First-principles data

| Crystal | Space group | System | Functional | Remark | Density of electronic states g(E) within roughly 0.4 eV on either side of the Fermi level [states/eV per atom] |
|---|---|---|---|---|---|
| Ti3PtSi4 | Pm | - | HSE06 | - | 0.418 |
| C₃Ge₄Si₅ | P3m1, trigonal | neutral Si vacancy defect (site 2 of 5), simulation box of 48 atoms | GFN1-xTB (tight binding) | - | 0.232 |
| AgAs₂AuBa₂ | P6̄m2, hexagonal | neutral Ag vacancy defect, simulation box of 24 atoms | r²SCAN | - | 0.208 |
| BaGa4Al3 | P4/mmm | Zn substituting for Al (8-fold site), 4.17% Zn | HSE06 | - | 0.244 |
| S₈SnTaW₂ | - | Cl-on-S substitution (next to 3 W) in a sheet, on 1 of 32 sublattice sites | PBEsol | - | 0.287 |
| In₈Sr | I4/mmm, tetragonal | neutral Sr antisite on the In site (next to 11 In and 1 Sr), simulation box of 27 atoms | PBEsol | - | 0.446 |
| MgNiRhZr | F4̄3m, cubic | neutral Zr antisite on the Mg site, simulation box of 32 atoms | HSEsol | - | 0.539 |
| Au₆LuY | Pmm2, orthorhombic | - | AM05 | - | 0.359 |
| Au₂CuTe₄ | C2/m, monoclinic | - | optB88-vdW | - | 0.499 |
| SrCu7O12 | Im-3 | N substituting for O, 1 in 24 | HISS | doubtful: the cell isn't fully relaxed | 0.052 |
| AgIn4 | I4/mmm | neutral C interstitial, 25-atom cell | HSE06 | doubtful | 0.311 |
| C₃Mo₂Nb₂ | C2/m, monoclinic | Sc-on-Nb substitution, on 1 of 8 sublattice sites | r2SCAN+SOC | - | 0.380 |